DFT results

crystal	symmetry	system	theory	remark	result
HgZn4S3Te2	R3m	(11-20) surface, 4.1 Å film	HSE12	-	calculated direct band gap 3.425 eV
fluorite-type cobalt disilicide	Fm-3m	iron on the silicon site, 1/32 substitution	r²SCAN	-	N(E) within ~0.4 eV of EF 0.365 states/eV per atom; spin polarization around the Fermi energy 4.04 %; total magnetic moment per cell 2.935 μ_B; largest atomic spin magnetic moment 2.734 μ_B
Ta3W3Mo	R3m	neutral missing molybdenum atom, 28-atom host supercell	optB88-vdW	-	N(E) within ~0.4 eV of EF 0.741 states/eV per atom
Ta3InB2	P6_3/mmc	neutral missing indium atom, vs. pure elements, 36 atoms/cell	MS-B86bl	doubtful: it includes the strain energy of another functional's geometry	defect formation enthalpy ΔHf 3.38 eV
SrCa5Zn6	Cmmm	(010) surface, 7.8 Å film	r²SCAN	-	N(E) within ~0.2 eV of EF 0.806 states/eV per atom
Ca5P8	C2/m	potassium on the calcium site (site 1 of 3), 1/10 substitution	LDA	doubtful: it includes the strain energy of another functional's geometry	ΔE_sub 2.76 eV
MgZn3Se2S2	Cmm2	-	B1WC	-	atomic volume 21.5 Å3/atom
SrMgO2	P3_121	-	HSE	-	compression modulus 94 GPa